{"formula": "rutile O₂W", "sg": "#136", "case": "(100) plane strained biaxially by +1%", "xc": "revTPSS", "electronic density of states near the Fermi level (within about 0.2 eV) [states/eV per atom]": 0.260}